Computed values

gold gallium hydride AuGaH₄ (space group Cmmm, #65) | r²SCAN (remark: doubtful: so small a gap may close between the k-points) | calculated bandgap energy: 0.08 eV
W₂TeO₉ (space group Cmmm, #65) | HSE06@PBE | calculated bandgap energy: 2.26 eV
tin silicide Sn₃Si₅ (space group P3m1, #156), in the Ge₃Si₅ lattice | SCAN | calculated bandgap energy: 0.00 eV
cadmium gallium tin oxide CdGa₂SnO₆ (space group P-6m2, #187), under 9 GPa | HSE06 | calculated bandgap energy: 0.00 eV
GeBi2Te4, sheet, -1.6% uniaxial strain in its plane, at right angles to a shortest lattice vector | HSE06@PBE | calculated bandgap energy: 1.39 eV
NaH (space group Fm-3m), -0.75% biaxial strain in the (001) plane | GLLB-SC | calculated bandgap energy: 7.95 eV
yttrium scandium aluminum nitride YSc₃AlN₅ (space group Cm, #8) | HSEsol | calculated bandgap energy: 1.19 eV
Pd6Ge2Si (space group P-6), -3.6% biaxial strain in the (0001) plane | PBEsol | calculated bandgap energy: 0.00 eV
zinc indium gallium oxide Zn₃InGaO₆ (space group R3m, #160), uniaxial strain ε = +2.4% along [1-100] | PBEsol | calculated bandgap energy: 0.95 eV [lab value: Zn3InGaO6 (amorphous): optical gap = 2.95 eV (298 K, nominal target composition, film Zn content differs, Tauc plot)]
Sn₅Ge₃O₈ (space group Imm2, #44) | LDA | calculated bandgap energy: 0.31 eV
yttrium aluminum oxide YAlO₃ (space group R32, #155) | optB88-vdW | calculated bandgap energy: 4.07 eV
tungsten molybdenum oxide WMoO₆, two-dimensional crystal | HSE06@PBE | calculated bandgap energy: 3.07 eV